Task: estimate the r2SCAN result for As2 P1 Sc6 Se3 [C2/m, #12].
Answer: number of electrons in occupied 3d states per Sc atom 1.9, centroid of the occupied Sc 3d PDOS (EF = 0) -3.28 eV, number of electrons in occupied 4s states per As atom 1.6, centroid of the occupied As 4s PDOS (EF = 0) -11.66 eV, number of electrons in occupied 4p states per As atom 4.1 and centroid of the occupied As 4p PDOS (EF = 0) -3.47 eV

Task: estimate the r2SCAN result for Al1 Ca1 In1 La1 [F-43m, #216].
Answer: number of electrons in occupied 5p states per In atom 2.3, centroid of the occupied In 5p PDOS (EF = 0) -1.63 eV, number of electrons in occupied 3p states per Al atom 2.3 and centroid of the occupied Al 3p PDOS (EF = 0) -1.50 eV

Task: estimate the r2SCAN result for Mn2 Pd1 Te4 [C2/m, #12].
Answer: number of electrons in occupied 3d states per Mn atom 5.5, centroid of the occupied Mn 3d PDOS (EF = 0) -3.40 eV, number of electrons in occupied 4d states per Pd atom 9.3, centroid of the occupied Pd 4d PDOS (EF = 0) -3.23 eV, number of electrons in occupied 5s states per Te atom 1.9 and centroid of the occupied Te 5s PDOS (EF = 0) -11.57 eV

Q: What does r2SCAN give for TiIn2 [Cmmm]?
A: The number of electrons in occupied 3d states per Ti atom is 3.0, the centroid of the occupied Ti 3d PDOS (EF = 0) is -1.38 eV, the number of electrons in occupied 5s states per In atom is 1.1, the centroid of the occupied In 5s PDOS (EF = 0) is -6.13 eV, the number of electrons in occupied 5p states per In atom is 2.2 and the centroid of the occupied In 5p PDOS (EF = 0) is -3.69 eV.